DFT results

Calculations on beta-zinc orthoarsenite (at 300 K) with r2SCAN yield a median heat-carrier speed in the least thermally conductive direction of 1.2 km s⁻¹ and a median phonon scattering time for heat-carrying modes in the direction of poorest heat conduction of 15 ps.
Calculations on monoclinic Sn2Te5 in C2/m, #12 (at 300 K) with r2SCAN+rVV10 yield a Λ_median of heat-carrying phonons of 10 nm, a v_median of heat-carrying phonons of 1.3 km s⁻¹ and a median τ of heat-carrying phonons of 8.9 ps.
Calculations on positive charge carriers (holes) in arsenopyrite iron arsenic sulfide with r2SCAN+SOC (remark: The undoped crystal's own electrons and holes change the coefficient by 10 μV/K or more up to 10¹⁸ per cm³ at 600 K and up to 10²⁰ at 900 K, and the second set's often at heavier doping and lower temperature too. Those values, of which some even have their sign reversed, hang on the gap, and on giving electrons and holes the same relaxation time. r2SCAN usually makes a gap too narrow) yield a Seebeck coefficient at 600 K and a carrier concentration of 1e+18 cm⁻³ of 622 μV/K, a Seebeck coefficient at 600 K and a carrier concentration of 1e+19 cm⁻³ of 623 μV/K, a Seebeck coefficient at 600 K and a carrier concentration of 1e+20 cm⁻³ of 428 μV/K and a Seebeck coefficient at 600 K and a carrier concentration of 1e+21 cm⁻³ of 231 μV/K.
With r2SCAN, we obtain for tetragonal silver cadmium iodide (Ag2CdI4) in I-42m, #121 a refractive index n_⊥ for polarisation normal to c of 2.120 and a n_c of 2.126.
With r2SCAN, we obtain for Al5P3Se3 in Pmm2 (at 600 K) a 50% thermal conductivity accumulation frequency of 69 cm-1 and a 90% thermal conductivity accumulation frequency of 178 cm-1.
With r2SCAN, we obtain for rhombohedral ClF6Na3Sn2 in R-3c, #167 an electron Fröhlich coupling constant of 5.47, an E_b (electron polaron) of 184 meV, a hole Fröhlich coupling constant of 7.59 and an averaged LO-phonon energy E_LO of 29 meV.
With r2SCAN+SOC, we obtain for electrons in InGa3N4 in P3m1 a Seebeck coefficient at 300 K and a carrier concentration of 1e+18 cm⁻³ of -246 μV/K, a Seebeck coefficient at 300 K and a carrier concentration of 1e+19 cm⁻³ of -90 μV/K and a Seebeck coefficient at 300 K and a carrier concentration of 1e+20 cm⁻³ of -25 μV/K.
With r2SCAN+U+rVV10, we obtain for triclinic C2H14CuF8N2O4V2 in P-1, #2 a specific heat at constant volume at 298 K of 0.937 J/g·K.
With r2SCAN and HSE06, we obtain for α-copper(II) iodate a second-order elastic constant C11 of 82.3 GPa, a second-order elastic constant C12 of 23.1 GPa, a second-order elastic constant C13 of 33.2 GPa, a second-order elastic constant C22 of 31.1 GPa, a second-order elastic constant C23 of 33.9 GPa and a second-order elastic constant C33 of 92.4 GPa.
Calculations on YRh4Ge2 in Pnma with PBEsol yield a ħω_p,a of 1.4 eV, a ħω_p,b of 2.7 eV and a ħω_p,c of 1.6 eV.
With r2SCAN, we obtain for monoclinic BiCuO3 in P21/c, #14 (at 300 K) a phonon thermal conductivity (κ_ph) of 3.2 W/mK, a lattice contribution to thermal conductivity in the isotopically pure limit of 3.2 W/mK, a κ_ph with boundary scattering for 100 nm grains of 2.3 W/mK, a thermal diffusivity of the lattice of 1.3 mm²/s, a C_V/V of 2.41 MJ/(m³ K) and a specific-heat-weighted anharmonic phonon linewidth in percent of frequency of 1.9.
With r2SCAN+U and HSE06, we obtain for monoclinic Fe5O12Si3 in Cc, #9 a max. polar LO freq. of 1013 cm-1.